Crystal; Symmetry; Functional; Result
O₁₈Se₅Sr₂V₃; #62; r2SCAN0; spin moment of V 0.73 μB
D022 Ni₃V; -; B3LYP; "spin moment of V 0.00 μB; spin moment of Ni 0.00 μB"